Computed values

diamond cubic silicon, Ge_{Si}-Se_{Si} pair, net magnetization 0 μB (q = +2), 1 μB (q = +1) by DD-r2SCAN (remark: such values missed their lab check) → classical (Franck-Condon) emission energy for radiative electron capture at charge +2 0.63 eV, optical ionization energy (vertical) for electron detrapping from charge +1 0.69 eV, vertical optical emission energy, defect to valence band, charge +1 before capture 0.46 eV, E_abs for hole photoemission to the valence band from q = +2 (vertical) 0.52 eV